HSE gives an O dangling bond (backed by one Si) near the interface of SiO2 on Si0.75Ge0.25(001) strained to Si (5.4 angstroms inside the SiO2 (amorphous) from interface 1) (remark: one site in one model; a charge may be bound only by the small cell; has a partly filled orbital) a net spin magnetic moment in charge state 0 of 1 μB, a distance from the O atom to its nearest bonded neighbor, Si, in the 0 charge state of 1.584 Å, an IAO charge of the O atom, charge state 0 of -0.80 e and a largest atomic Hirshfeld spin population, on O, charge state 0 of 0.45 μB.

HSE gives a C vacancy near the interface of SiO2 on 4H-SiC(11-20) (on the 4H-SiC side, 5.3 Å from interface 2, site with 4 Si nearest neighbors) (remark: one site in one model) a net spin magnetic moment in charge state +2 of 0.00 μB and a shortest Si···Si separation across the vacancy, charge state +2 of 3.25 Å.

HSE gives an O vacancy with added N near the interface of SiO2 on Si3N4 (0.2 angstroms inside the Si3N4 (amorphous) from interface 1) (remark: one site in one model) a net spin magnetic moment in charge state +1 of 0.00 μB, a length of the shortest bond formed by the N atom, with N, in the +1 charge state of 1.576 Å and an IAO charge of the N atom, charge state +1 of -0.74 e.

HSE predicts that substitutional As on the Sn site in freestanding 1T-SnS2 monolayer (remark: such sites, shapes and spins missed their lab check) has a net magnetic moment from spin at q = 0 of 1 μB, a separation between the As atom and its closest neighbour, S, for q = 0 of 2.49 Å, a net atomic charge of As from Bader analysis, charge state 0 of 1.09 e, a net magnetic moment from spin at q = -1 of 0.0 μB, a separation between the As atom and its closest neighbour, S, for q = -1 of 2.58 Å and a net atomic charge of As from Bader analysis, charge state -1 of 1.02 e.